First-principles data

At the DFT-HSE06 level, ThSe2 in Pnma shows a bulk modulus K at the HSE06 level of 86 GPa, a HSE06 shear modulus G of 31 GPa and a HSE06 Young's modulus of 84 GPa.